Relaxed structures from a DFT study of a regular Si-Si bond near the interface of SiO2 on relaxed Si0.25Ge0.75(001)

They can include metastable forms and reference structures, such as a clean host or a free molecule. Learned potentials proposed many of the starting structures, and made any amorphous part.

A reaction's end (Ge70H7NO72Si66), relaxed in r2SCAN:
216
Lattice="11.2212 0 0 0 11.2212 0 0.0683 0.5976 30.4881" pbc="T T T"
O 10.579 5.557 0.124
H 2.349 8.708 0.238
O 11.132 0.313 0.385
O 3.584 11.102 0.44
Ge 6.656 1.244 0.502
O 5.501 9.411 0.548
Ge 1.523 7.491 0.629
Si 4.781 4.884 0.69
Si 0.976 1.484 0.81
Si 6.689 6.397 0.754
Si 10.038 10.404 0.85
Si 9.648 4.491 0.919
Si 2.761 0.363 1.811
Si 5.945 8.412 1.773
Ge 5.623 2.983 1.922
Ge 2.89 5.872 1.882
Ge 8.312 0.242 2.041
Ge 11.072 3.039 2.122
Ge 11.183 8.672 2.07
Ge 8.311 5.744 2.343
Ge 4.157 1.611 3.325
Ge 1.459 4.432 3.343
Ge 4.307 7.299 3.296
Ge 1.551 10.039 3.329
Ge 7.071 9.86 3.376
Ge 9.708 1.617 3.531
Ge 9.797 7.268 3.506
Ge 6.984 4.203 3.596
Ge 5.575 0.109 4.707
Ge 0.027 0.157 4.769
Si 2.821 3.019 4.763
Ge 0.023 5.792 4.803
Ge 5.559 5.766 4.805
Si 2.901 8.641 4.753
Si 8.453 8.633 4.895
Si 8.423 2.957 4.995
Ge 1.425 1.618 6.149
Ge 1.469 7.237 6.138
Ge 6.991 1.504 6.204
Si 4.169 4.375 6.182
Si 9.845 4.393 6.219
Ge 7.031 7.185 6.183
Si 4.213 9.992 6.168
Si 9.858 9.997 6.204
Ge 2.834 0.175 7.557
Ge 5.584 2.975 7.565
Ge 11.235 2.997 7.586
Ge 2.813 5.781 7.575
Ge 8.448 5.78 7.595
Ge 0.03 8.607 7.581
Ge 5.606 8.612 7.565
Ge 8.454 11.36 7.599
Ge 4.199 1.591 9.021
Ge 9.834 1.585 9.01
Ge 7.044 4.343 8.999
Ge 1.429 4.372 9.016
Ge 4.209 7.204 8.994
Ge 9.827 7.207 9.018
Ge 1.452 9.986 9.016
Ge 7.042 9.963 9.012
Si 2.837 3.005 10.407
Si 8.463 2.979 10.396
Ge 11.208 5.749 10.416
Ge 5.603 5.761 10.387
Si 2.849 8.594 10.407
Si 8.427 8.598 10.403
Ge 5.631 11.388 10.415
Ge 11.24 11.384 10.427
Si 9.801 9.969 11.749
Ge 1.461 1.618 11.806
Ge 7.078 1.607 11.799
Si 9.816 4.335 11.789
Si 4.206 4.373 11.776
Ge 1.445 7.164 11.768
Ge 7.026 7.187 11.776
Si 4.235 9.969 11.767
Ge 11.176 8.551 13.094
Ge 11.24 3.013 13.225
Ge 5.65 3.059 13.167
Ge 2.821 5.72 13.21
Ge 8.418 5.73 13.15
Ge 5.586 8.576 13.195
Ge 2.904 11.392 13.16
Ge 8.48 11.372 13.191
Ge 1.388 9.963 14.423
Ge 4.341 1.607 14.587
Ge 9.842 1.604 14.639
Ge 9.836 7.091 14.553
Ge 4.138 7.188 14.637
Ge 7.086 9.921 14.582
Ge 1.448 4.343 14.735
Ge 6.994 4.464 14.685
Si 8.515 8.529 15.929
Si 2.663 8.597 15.916
Si 8.427 3.024 15.984
Ge 0.083 11.351 15.96
Ge 5.762 11.365 16.003
Si 2.886 2.871 16.053
Ge 11.24 5.819 16.135
Ge 5.563 5.922 16.144
Ge 3.772 10.368 17.031
Si 2.043 0.857 17.132
Si 10.314 9.513 17.114
Si 7.229 1.549 17.339
Si 0.838 7.835 17.254
Si 4.273 4.295 17.387
Si 7.062 7.394 17.417
Ge 9.898 4.213 17.486
H 10.915 3.167 17.967
O 8.446 0.914 18.281
O 7.734 6.288 18.395
O 6.494 8.577 18.424
Si 5.562 2.661 18.54
O 3.299 5.073 18.503
H 3.97 10.01 18.5
O 9.9 9.939 18.656
O 1.87 0.793 18.793
O 1.036 7.701 18.902
O 4.373 1.607 18.968
Si 8.881 5.512 19.226
Si 9.024 11.092 19.38
O 0.887 5.21 19.64
Si 2.942 1.579 19.724
Si 2.378 4.615 19.757
O 9.95 6.617 19.768
O 2.282 3.032 19.854
O 6.257 3.147 19.921
Si 6.663 9.173 19.924
Si 0.332 6.699 19.963
O 7.71 10.397 20.033
O 9.987 0.615 20.473
O 8.162 4.831 20.519
O 5.22 9.69 20.48
O 7.171 8.001 20.938
Si 6.714 4.263 20.978
O 5.574 5.413 20.976
O 3.22 0.988 21.185
O 2.972 5.12 21.16
O 3.971 7.501 21.242
O 0.684 7.144 21.469
Si 4.231 5.965 21.671
Si 4.438 8.974 21.717
Si 10.589 11.466 21.946
O 3.152 9.814 22.196
O 10.102 9.946 22.167
O 0.98 11.461 22.185
O 6.824 3.515 22.392
Si 2.589 11.333 22.378
Si 6.975 7.958 22.548
O 5.572 8.735 22.881
O 9.93 1.236 23.035
O 6.969 6.425 23.055
Si 0.537 6.878 23.051
O 4.268 5.799 23.279
O 8.184 8.645 23.32
O 11.067 5.453 23.369
Si 9.698 9.119 23.482
O 10.787 7.972 23.714
O 3.14 0.619 23.811
O 1.968 6.952 23.777
Si 6.574 3.073 23.919
O 5.21 2.24 24.099
O 7.753 2.057 24.342
Si 9.36 1.955 24.364
O 9.954 3.432 24.426
Si 3.265 6.289 24.457
Si 7.227 5.931 24.582
Si 10.196 4.989 24.65
O 6.576 4.455 24.794
O 8.818 5.817 24.793
O 9.673 10.031 24.78
Si 4.102 1.362 24.89
O 3.982 7.432 25.337
O 2.908 5.02 25.377
O 6.61 7.083 25.55
O 9.793 1.185 25.719
O 3.162 2.412 25.678
O 11.017 5.22 26.02
Si 10.221 10.878 26
O 4.784 11.58 25.973
O 0.615 10.762 26.112
Si 5.263 7.613 26.305
Si 3.254 3.836 26.412
O 5.283 9.163 26.785
O 4.7 4.038 27.107
Si 4.531 10.552 27.234
O 9.573 10.279 27.358
O 2.914 10.471 27.355
Si 1.426 11.035 27.495
O 2.2 3.853 27.615
Si 10.768 5.136 27.608
O 5.12 6.595 27.556
O 1.296 1.391 27.797
O 9.261 5.633 27.969
Si 5.309 5.103 28.15
O 10.959 3.607 28.153
O 6.866 4.708 28.323
O 0.611 6.151 28.311
Si 1.179 2.881 28.381
Si 10.294 9.772 28.711
O 0.635 10.239 28.672
O 5.09 11.169 28.654
O 10.312 8.175 28.91
Si 8.095 5.436 29.071
H 3.636 7.57 29.072
H 5.16 8.13 29.175
N 4.19 8.393 29.268
Si 0.163 7.119 29.542
O 4.569 5.066 29.595
O 7.502 6.823 29.734
H 7.45 2.384 29.768
O 1.56 2.837 29.945
O 9.483 10.422 29.943
H 4.031 8.674 30.219
O 8.683 4.489 30.266
Si 5.129 11.382 30.285

A reaction's end (Ge70H7NO72Si66), relaxed in r2SCAN:
216
Lattice="11.2212 0 0 0 11.2212 0 0.0683 0.5976 30.4881" pbc="T T T"
O 10.576 5.56 0.127
H 2.35 8.708 0.231
O 11.13 0.313 0.385
O 3.584 11.101 0.44
Ge 6.656 1.244 0.502
Ge 1.524 7.492 0.628
O 5.503 9.413 0.55
Si 4.782 4.885 0.691
Si 0.975 1.483 0.808
Si 6.69 6.399 0.756
Si 9.647 4.492 0.92
Si 10.037 10.403 0.851
Si 2.76 0.364 1.811
Si 5.946 8.413 1.774
Ge 5.623 2.984 1.922
Ge 2.89 5.873 1.882
Ge 8.311 0.242 2.041
Ge 11.072 3.039 2.121
Ge 11.184 8.672 2.07
Ge 8.31 5.744 2.345
Ge 4.156 1.611 3.325
Ge 1.459 4.433 3.342
Ge 4.307 7.299 3.296
Ge 1.551 10.039 3.329
Ge 7.072 9.86 3.377
Ge 9.709 1.618 3.53
Ge 9.798 7.268 3.506
Ge 6.984 4.203 3.597
Ge 5.575 0.109 4.707
Ge 0.027 0.157 4.769
Si 2.821 3.019 4.763
Ge 0.023 5.791 4.803
Ge 5.559 5.766 4.805
Si 2.901 8.641 4.754
Si 8.454 8.633 4.896
Si 8.423 2.957 4.995
Ge 1.426 1.618 6.149
Ge 1.469 7.236 6.138
Ge 6.991 1.503 6.204
Si 4.169 4.375 6.183
Si 9.845 4.392 6.219
Ge 7.031 7.185 6.183
Si 4.214 9.992 6.168
Si 9.859 9.997 6.204
Ge 2.834 0.175 7.558
Ge 5.584 2.975 7.565
Ge 11.236 2.997 7.587
Ge 2.813 5.781 7.575
Ge 8.448 5.78 7.595
Ge 0.03 8.606 7.582
Ge 5.606 8.612 7.565
Ge 8.454 11.359 7.6
Ge 4.199 1.59 9.021
Ge 9.834 1.585 9.011
Ge 7.045 4.343 8.999
Ge 1.429 4.371 9.017
Ge 4.209 7.204 8.994
Ge 9.827 7.207 9.018
Ge 1.452 9.986 9.017
Ge 7.043 9.963 9.012
Si 2.837 3.005 10.407
Si 8.463 2.978 10.396
Ge 11.208 5.749 10.416
Ge 5.604 5.761 10.387
Si 2.85 8.594 10.407
Si 8.428 8.597 10.403
Ge 5.631 11.387 10.415
Ge 11.24 11.383 10.427
Si 9.801 9.968 11.749
Ge 1.461 1.618 11.806
Ge 7.078 1.607 11.799
Si 9.816 4.335 11.789
Si 4.206 4.373 11.775
Ge 1.445 7.164 11.768
Ge 7.026 7.187 11.776
Si 4.235 9.968 11.767
Ge 11.176 8.551 13.094
Ge 11.24 3.013 13.225
Ge 5.65 3.059 13.167
Ge 2.82 5.721 13.21
Ge 8.418 5.73 13.15
Ge 5.586 8.576 13.194
Ge 2.904 11.392 13.16
Ge 8.48 11.372 13.191
Ge 1.388 9.963 14.423
Ge 4.341 1.608 14.587
Ge 9.842 1.604 14.639
Ge 9.836 7.091 14.553
Ge 4.138 7.189 14.637
Ge 7.086 9.921 14.582
Ge 1.448 4.343 14.735
Ge 6.994 4.464 14.685
Si 8.515 8.53 15.929
Si 2.663 8.598 15.916
Si 8.427 3.024 15.984
Ge 0.082 11.351 15.96
Ge 5.761 11.365 16.003
Si 2.886 2.871 16.053
Ge 11.24 5.82 16.135
Ge 5.562 5.922 16.143
Ge 3.771 10.369 17.032
Si 2.042 0.858 17.132
Si 10.313 9.513 17.114
Si 7.228 1.549 17.339
Si 0.837 7.835 17.254
Si 4.272 4.296 17.387
Si 7.061 7.394 17.416
Ge 9.897 4.214 17.486
H 10.914 3.168 17.968
O 8.444 0.914 18.283
O 7.732 6.288 18.394
O 6.494 8.577 18.423
Si 5.562 2.662 18.54
O 3.296 5.075 18.501
H 3.968 10.011 18.5
O 9.9 9.941 18.656
O 1.869 0.794 18.794
O 1.036 7.702 18.902
O 4.371 1.608 18.966
Si 8.879 5.512 19.225
Si 9.024 11.093 19.381
O 0.884 5.21 19.64
Si 2.941 1.58 19.723
Si 2.376 4.617 19.756
O 9.948 6.619 19.766
O 2.282 3.034 19.855
O 6.258 3.144 19.922
Si 6.663 9.173 19.924
Si 0.33 6.7 19.962
O 7.711 10.395 20.034
O 9.986 0.616 20.474
O 8.161 4.832 20.518
O 5.22 9.69 20.479
O 7.169 7.998 20.937
Si 6.713 4.262 20.978
O 5.572 5.41 20.974
O 3.221 0.989 21.185
O 2.97 5.124 21.158
O 3.974 7.502 21.245
O 0.681 7.146 21.468
Si 4.231 5.965 21.671
Si 4.44 8.976 21.718
Si 10.59 11.468 21.946
O 3.153 9.815 22.195
O 10.102 9.948 22.169
O 0.981 11.462 22.183
O 6.825 3.516 22.392
Si 2.59 11.333 22.377
Si 6.975 7.957 22.547
O 5.575 8.739 22.881
O 9.934 1.24 23.036
O 6.962 6.425 23.055
Si 0.538 6.879 23.05
O 4.267 5.793 23.278
O 8.19 8.636 23.317
O 11.064 5.456 23.368
Si 9.699 9.119 23.483
O 10.793 7.977 23.717
O 3.139 0.619 23.811
O 1.97 6.949 23.773
Si 6.575 3.073 23.919
O 5.214 2.234 24.097
O 7.758 2.063 24.343
Si 9.364 1.957 24.367
O 9.964 3.432 24.434
Si 3.266 6.288 24.455
Si 7.224 5.93 24.583
Si 10.197 4.991 24.651
O 6.571 4.455 24.794
O 8.815 5.813 24.79
O 9.666 10.029 24.782
Si 4.103 1.362 24.888
O 3.985 7.436 25.329
O 2.912 5.025 25.382
O 6.611 7.082 25.553
O 9.795 1.183 25.72
O 3.165 2.415 25.674
O 11.017 5.231 26.019
Si 10.219 10.875 26.001
O 4.782 11.579 25.973
O 0.613 10.754 26.112
Si 5.261 7.613 26.303
Si 3.255 3.837 26.412
O 5.281 9.162 26.788
O 4.7 4.034 27.111
Si 4.529 10.552 27.234
O 9.571 10.279 27.36
O 2.913 10.468 27.356
Si 1.425 11.032 27.494
O 2.199 3.852 27.613
Si 10.767 5.138 27.607
O 5.111 6.593 27.552
O 1.294 1.39 27.79
O 9.261 5.636 27.97
O 10.957 3.607 28.146
Si 5.308 5.104 28.15
O 6.866 4.714 28.321
O 0.612 6.148 28.316
Si 1.176 2.879 28.376
Si 10.293 9.771 28.712
O 0.633 10.242 28.673
O 5.088 11.168 28.654
O 10.313 8.174 28.908
Si 8.095 5.44 29.071
H 3.643 7.564 29.079
H 5.167 8.13 29.176
N 4.196 8.387 29.277
Si 0.163 7.119 29.544
O 4.571 5.068 29.596
O 7.503 6.826 29.735
H 7.451 2.384 29.769
O 1.556 2.833 29.941
O 9.482 10.419 29.945
H 4.043 8.661 30.231
O 8.682 4.491 30.265
Si 5.128 11.382 30.285

A reaction's end (Ge70H7NO72Si66), relaxed in r2SCAN:
216
Lattice="11.2212 0 0 0 11.2212 0 0.0683 0.5976 30.4881" pbc="T T T"
H 2.633 8.496 0.011
O 10.678 5.472 0.056
H 4.415 7.341 0.136
O 11.131 0.364 0.35
O 3.558 11.195 0.4
Ge 6.669 1.219 0.486
Ge 1.611 7.476 0.528
Si 4.57 4.915 0.557
O 5.333 9.388 0.608
Si 6.737 6.633 0.713
Si 0.979 1.518 0.826
Si 10.071 10.428 0.838
Si 9.698 4.49 0.905
H 5.898 5.543 1.532
Si 2.775 0.423 1.81
Ge 5.63 3.034 1.818
Ge 2.819 5.853 1.929
Si 5.936 8.517 1.879
Ge 8.338 0.258 2.035
Ge 0.081 8.719 1.998
Ge 11.074 3.047 2.146
Ge 8.419 5.855 2.249
Ge 4.201 1.677 3.294
Ge 4.285 7.319 3.306
Ge 1.594 10.087 3.323
Ge 1.432 4.435 3.395
Ge 7.09 9.943 3.425
Ge 9.707 1.638 3.542
Ge 7.043 4.285 3.478
Ge 9.896 7.317 3.462
Ge 5.587 0.182 4.724
Ge 0.041 0.181 4.762
Si 2.853 3.043 4.761
Ge 0.039 5.837 4.832
Ge 5.592 5.788 4.754
Si 2.902 8.675 4.765
Si 8.413 3.024 4.949
Si 8.506 8.655 4.861
Ge 1.45 1.639 6.138
Ge 7.062 7.207 6.143
Ge 7.01 1.572 6.199
Si 4.206 4.412 6.163
Si 9.845 4.424 6.208
Ge 1.487 7.272 6.158
Si 4.232 10.028 6.162
Si 9.879 10.022 6.199
Ge 5.638 8.638 7.538
Ge 2.849 0.198 7.558
Ge 8.471 0.179 7.579
Ge 0.029 3.025 7.565
Ge 5.597 3.014 7.569
Ge 2.848 5.812 7.566
Ge 8.455 5.806 7.588
Ge 0.038 8.633 7.59
Ge 4.212 1.618 9.016
Ge 9.854 1.613 8.999
Ge 1.449 4.397 8.997
Ge 7.056 4.374 9.001
Ge 4.239 7.234 8.983
Ge 9.834 7.229 9.015
Ge 1.466 10.01 9.018
Ge 7.062 9.994 8.993
Si 2.846 3.028 10.4
Si 8.478 3 10.388
Ge 5.617 5.788 10.388
Ge 11.222 5.768 10.403
Si 2.868 8.614 10.399
Si 8.436 8.623 10.395
Ge 0.03 11.408 10.423
Ge 5.643 11.407 10.404
Si 9.813 9.988 11.743
Ge 1.472 1.639 11.802
Ge 7.091 1.623 11.79
Si 4.216 4.395 11.77
Si 9.83 4.354 11.782
Ge 1.459 7.18 11.758
Ge 7.038 7.211 11.773
Si 4.249 9.988 11.761
Ge 8.429 5.746 13.144
Ge 11.186 8.563 13.085
Ge 11.248 3.029 13.221
Ge 5.659 3.074 13.158
Ge 2.828 5.736 13.207
Ge 5.593 8.591 13.193
Ge 2.912 11.407 13.153
Ge 8.488 11.384 13.187
Ge 1.397 9.972 14.416
Ge 4.35 1.62 14.578
Ge 9.849 1.615 14.634
Ge 9.845 7.103 14.551
Ge 4.147 7.2 14.636
Ge 7.096 9.928 14.581
Ge 1.456 4.356 14.732
Ge 7.005 4.475 14.678
Si 8.517 8.531 15.934
Si 2.668 8.605 15.915
Si 2.89 2.878 16.046
Si 8.431 3.029 15.981
Ge 0.086 11.356 15.952
Ge 5.767 11.372 15.994
Ge 11.244 5.826 16.135
Ge 5.569 5.925 16.142
Ge 3.779 10.376 17.025
Si 2.046 0.861 17.121
Si 10.318 9.518 17.109
Si 7.228 1.551 17.333
Si 0.841 7.841 17.255
Si 4.277 4.295 17.383
Si 7.069 7.382 17.428
Ge 9.904 4.212 17.485
H 10.925 3.167 17.96
O 8.438 0.912 18.283
O 7.733 6.269 18.406
Si 5.56 2.656 18.535
O 3.305 5.071 18.503
O 6.503 8.554 18.45
H 3.98 10.018 18.494
O 9.902 9.942 18.652
O 1.867 0.791 18.783
O 1.03 7.705 18.905
O 4.372 1.605 18.977
Si 8.883 5.495 19.235
Si 9.02 11.088 19.376
O 0.892 5.209 19.636
Si 2.934 1.574 19.718
Si 2.38 4.61 19.752
O 9.947 6.607 19.775
O 2.276 3.028 19.851
O 6.263 3.138 19.915
Si 6.669 9.162 19.944
Si 0.33 6.696 19.96
O 7.713 10.388 20.037
O 9.978 0.607 20.476
O 8.167 4.814 20.535
O 5.223 9.684 20.488
Si 6.718 4.239 20.984
O 5.586 5.395 20.997
O 7.172 8.008 20.986
O 3.191 0.974 21.182
O 2.978 5.106 21.159
O 3.987 7.483 21.233
O 0.681 7.132 21.471
Si 4.235 5.95 21.672
Si 4.429 8.962 21.711
Si 10.565 11.443 21.947
O 3.119 9.781 22.16
O 10.059 9.927 22.167
O 0.955 11.427 22.189
O 6.81 3.474 22.393
Si 2.565 11.298 22.359
Si 6.951 7.971 22.593
O 5.541 8.747 22.902
O 9.913 1.211 23.042
Si 0.5 6.849 23.046
O 6.921 6.443 23.113
O 10.992 5.438 23.34
O 4.255 5.796 23.282
O 8.153 8.655 23.386
Si 9.68 9.11 23.497
O 10.763 7.954 23.709
O 3.132 0.554 23.798
O 1.923 6.886 23.793
Si 6.553 3.026 23.918
O 5.182 2.198 24.112
O 7.711 1.986 24.341
Si 9.322 1.926 24.362
O 9.856 3.426 24.39
Si 3.226 6.227 24.457
Si 10.137 4.973 24.633
Si 7.181 5.903 24.623
O 6.564 4.408 24.791
O 8.776 5.821 24.826
O 9.714 10.03 24.789
Si 4.085 1.29 24.882
O 2.898 4.914 25.325
O 3.914 7.354 25.387
O 6.53 6.994 25.646
O 9.779 1.185 25.726
O 3.133 2.307 25.698
O 10.992 5.166 25.984
Si 10.227 10.884 26.019
O 4.768 11.482 25.957
O 0.622 10.798 26.153
Si 3.255 3.756 26.382
Si 5.171 7.513 26.385
O 5.165 9.043 26.944
O 4.737 3.946 27.014
Si 4.503 10.514 27.251
O 9.575 10.265 27.367
O 2.894 10.416 27.422
Si 1.419 11.032 27.549
O 2.244 3.828 27.616
Si 10.76 5.113 27.576
O 4.987 6.495 27.641
O 1.338 1.38 27.881
O 9.248 5.577 27.954
O 10.99 3.598 28.14
Si 5.267 4.96 28.146
O 0.604 6.169 28.214
Si 1.209 2.891 28.412
O 6.845 4.691 28.352
Si 10.28 9.752 28.729
O 0.621 10.22 28.703
O 5.062 11.084 28.681
O 10.303 8.155 28.931
Si 8.106 5.393 29.088
H 5.085 7.271 29.275
Si 0.196 7.094 29.493
O 4.492 4.773 29.557
H 7.456 2.3 29.72
O 7.566 6.782 29.758
O 1.569 2.904 29.978
O 9.477 10.424 29.953
O 8.716 4.452 30.275
N 5.097 7.202 30.29
Si 5.1 11.375 30.31

A reaction's end (Ge70H7NO72Si66), relaxed in r2SCAN:
216
Lattice="11.2212 0 0 0 11.2212 0 0.0683 0.5976 30.4881" pbc="T T T"
O 10.654 5.512 0.103
O 3.501 0.091 0.347
O 11.098 0.362 0.358
Ge 6.686 1.244 0.517
Si 6.517 6.593 0.547
Ge 1.653 7.451 0.525
Si 4.81 4.864 0.712
Si 0.914 1.546 0.828
O 5.234 9.546 0.816
Si 10.063 10.403 0.845
Si 9.629 4.532 0.907
Si 2.733 0.459 1.799
Ge 5.687 3.004 1.942
Ge 2.917 5.844 1.892
Si 5.87 8.464 1.911
Ge 0.082 8.684 1.991
Ge 8.328 0.217 2.058
Ge 11.018 3.081 2.148
Ge 8.243 5.888 2.173
Ge 4.177 1.65 3.317
Ge 1.449 4.441 3.349
Ge 1.586 10.075 3.31
Ge 4.271 7.294 3.362
Ge 9.829 7.279 3.406
Ge 7.077 9.886 3.434
Ge 9.696 1.627 3.546
Ge 7.054 4.307 3.542
Ge 5.575 0.145 4.723
Ge 0.036 0.169 4.758
Si 2.831 3.041 4.762
Ge 0.014 5.823 4.781
Ge 5.575 5.773 4.809
Si 2.881 8.665 4.777
Si 8.51 8.633 4.866
Si 8.418 3.008 4.976
Ge 1.439 1.628 6.14
Ge 1.447 7.26 6.142
Ge 6.989 1.554 6.198
Si 4.181 4.39 6.186
Si 9.855 4.414 6.21
Ge 7.062 7.199 6.163
Si 4.219 10.01 6.174
Si 9.873 10.01 6.2
Ge 5.629 8.626 7.55
Ge 2.839 0.188 7.563
Ge 8.458 0.165 7.577
Ge 0.025 3.013 7.573
Ge 5.581 2.993 7.579
Ge 2.815 5.804 7.562
Ge 8.455 5.791 7.593
Ge 0.025 8.622 7.595
Ge 4.201 1.601 9.028
Ge 9.841 1.601 8.998
Ge 1.438 4.387 9.008
Ge 7.049 4.359 9.001
Ge 4.221 7.22 8.98
Ge 9.825 7.218 9.023
Ge 1.456 9.998 9.021
Ge 7.053 9.985 9.001
Si 2.838 3.018 10.407
Si 8.468 2.988 10.392
Ge 5.604 5.774 10.384
Ge 11.212 5.758 10.412
Si 2.859 8.603 10.402
Si 8.427 8.613 10.4
Ge 5.635 11.395 10.413
Ge 11.24 11.396 10.424
Si 9.804 9.978 11.747
Ge 1.461 1.628 11.804
Ge 7.083 1.613 11.797
Si 9.82 4.343 11.786
Si 4.209 4.383 11.774
Ge 1.451 7.171 11.764
Ge 7.025 7.199 11.773
Si 4.241 9.975 11.766
Ge 8.418 5.737 13.144
Ge 11.179 8.556 13.089
Ge 11.239 3.019 13.225
Ge 5.652 3.064 13.163
Ge 2.821 5.725 13.21
Ge 5.585 8.58 13.197
Ge 2.904 11.398 13.154
Ge 8.481 11.375 13.192
Ge 1.39 9.967 14.42
Ge 4.343 1.609 14.582
Ge 9.842 1.607 14.639
Ge 9.836 7.095 14.55
Ge 4.139 7.19 14.639
Ge 7.088 9.92 14.585
Ge 1.45 4.345 14.735
Ge 6.997 4.467 14.681
Si 8.512 8.525 15.935
Si 2.663 8.599 15.915
Si 8.423 3.022 15.983
Ge 0.082 11.351 15.959
Ge 5.761 11.364 16.001
Si 2.885 2.867 16.051
Ge 11.237 5.819 16.132
Ge 5.563 5.918 16.144
Ge 3.772 10.367 17.032
Si 2.042 0.854 17.133
Si 10.312 9.513 17.112
Si 0.835 7.835 17.248
Si 7.225 1.545 17.339
Si 4.274 4.287 17.384
Si 7.061 7.381 17.426
Ge 9.895 4.208 17.483
H 10.913 3.163 17.964
O 8.44 0.913 18.29
O 7.72 6.269 18.408
O 6.496 8.559 18.444
Si 5.558 2.651 18.544
O 3.295 5.067 18.495
H 3.972 10.008 18.5
O 9.901 9.939 18.657
O 1.866 0.786 18.797
O 1.03 7.697 18.898
O 4.371 1.598 18.988
Si 8.874 5.494 19.23
Si 9.021 11.087 19.381
O 0.88 5.201 19.629
Si 2.934 1.572 19.73
Si 2.371 4.609 19.745
O 9.94 6.607 19.767
O 2.276 3.027 19.857
O 6.26 3.129 19.927
Si 0.323 6.69 19.949
Si 6.665 9.166 19.938
O 7.711 10.389 20.04
O 9.981 0.604 20.485
O 8.163 4.815 20.533
O 5.221 9.687 20.49
Si 6.714 4.243 20.984
O 5.578 5.397 20.982
O 7.171 8.006 20.972
O 2.967 5.12 21.147
O 3.193 0.984 21.199
O 3.984 7.491 21.249
O 0.677 7.13 21.458
Si 4.231 5.951 21.663
Si 4.434 8.969 21.72
Si 10.57 11.445 21.957
O 3.133 9.795 22.185
O 10.076 9.925 22.174
O 0.961 11.437 22.209
O 6.808 3.496 22.403
Si 2.571 11.311 22.381
Si 6.959 7.968 22.578
O 5.557 8.751 22.901
O 9.908 1.21 23.05
Si 0.498 6.835 23.029
O 6.927 6.436 23.09
O 10.99 5.422 23.317
O 4.253 5.771 23.272
O 8.164 8.645 23.372
Si 9.69 9.099 23.495
O 10.765 7.936 23.704
O 3.135 0.572 23.823
O 1.92 6.865 23.775
Si 6.554 3.047 23.928
O 5.192 2.206 24.121
Si 9.333 1.927 24.377
O 7.724 2.025 24.356
O 9.908 3.412 24.432
Si 3.237 6.242 24.441
Si 10.155 4.971 24.628
Si 7.189 5.911 24.605
O 6.543 4.431 24.802
O 8.78 5.801 24.806
O 9.721 10.005 24.796
Si 4.082 1.326 24.9
O 3.93 7.424 25.301
O 2.946 4.976 25.384
O 6.553 7.038 25.603
O 9.771 1.161 25.733
O 3.135 2.361 25.695
O 11.018 5.215 25.967
Si 10.229 10.864 26.024
O 4.762 11.541 26.005
O 0.624 10.783 26.162
Si 5.178 7.556 26.306
Si 3.253 3.789 26.424
O 5.174 9.08 26.898
O 4.707 3.94 27.122
Si 4.502 10.54 27.27
O 9.576 10.247 27.372
O 2.898 10.429 27.447
O 4.966 6.514 27.543
O 2.207 3.847 27.626
Si 10.761 5.123 27.557
Si 1.415 11.039 27.559
O 1.334 1.391 27.865
O 9.253 5.606 27.91
O 10.952 3.59 28.088
Si 5.279 5.026 28.164
O 6.853 4.722 28.306
O 0.608 6.137 28.251
Si 1.169 2.898 28.401
Si 10.286 9.745 28.737
O 0.619 10.239 28.72
O 5.075 11.028 28.74
H 5.165 7.492 28.92
O 10.334 8.151 28.927
Si 8.112 5.428 29.046
H 5.978 8.869 29.229
Si 0.205 7.082 29.515
O 4.561 5.023 29.613
O 7.582 6.827 29.682
N 5.452 8.121 29.669
H 7.456 2.354 29.754
O 1.5 2.919 29.971
O 9.464 10.406 29.955
H 4.621 8.547 30.065
O 8.718 4.476 30.225
Si 5.065 11.447 30.365
H 2.703 9.103 30.475
